[DFT-LDA] NbVP in P31m, W substituting for V, 1 in 9: D(E) averaged from about 0.4 eV below to about 0.4 eV above E_F = 0.576 states/eV per atom
[HSE06 hybrid DFT] Ag4SnBi in No. 216, neutral H_i defect, 24-atom supercell: D(E) averaged from about 0.4 eV below to about 0.4 eV above E_F = 0.285 states/eV per atom
[N12] CaLa2Cu4Si4 in No. 71: D(E) averaged from about 0.4 eV below to about 0.4 eV above E_F = 0.448 states/eV per atom
[HSE12s] CaMgLaAg in No. 99, In_Mg defect, site fraction 1/8: D(E) averaged from about 0.4 eV below to about 0.4 eV above E_F = 0.722 states/eV per atom